Simulation summary

[HSE06 hybrid DFT] rock-salt chromium mononitride: enthalpy of formation = -0.80 eV per atom; vs experimental value: formation enthalpy = -29 kcal/mol (γ)
[r2SCAN meta-GGA] Ba₂PPt₂Si in P2₁: density = 8.30 g/cm^3, decomposition energy ΔEd (compound minus competing phases) = -5 meV per atom, crystal binding energy relative to isolated atoms = 5.08 eV per atom, DOS at EF = 0.29 per eV per atom
[PBEsol] C: diamond with 1 C and 3 H added, in charge state +1, structure 586969: total energy change from the initial state = -0.02 eV
[DFT (PBEsol)] TaO(AsO4) in P4/n: volume per atom = 12.4 Å³ per atom
[PBEsol] Al2O3: α-Al2O3 with 1 Mg and 2 H added, and 1 Al removed, in charge state +1, structure cb226b: total energy change from the initial state = 0.20 eV
[r2SCAN+rVV10] Ca3La8N9H2 in C2/m, (010) surface: vacuum work function = 2.21 eV
[DD-RSH-CAM, with the vacuum from r2SCAN+rVV10] As₂HgO₈Th in I4̄m2, (100) surface plane: DD-RSH-CAM ionization potential = 9.58 eV, EA (DD-RSH-CAM) = 4.12 eV
[r2SCAN] 10^17.5 cm⁻³ Na-doped SnSe from growth at 520 °C and anion share 1: log₁₀ of the valence-band hole concentration in cm⁻³ = 20.05, acceptor depth = 0.00104 eV, base-10 logarithm of the compensating charge per cubic centimeter = 13.8, chemical-potential supersaturation = -0.560 eV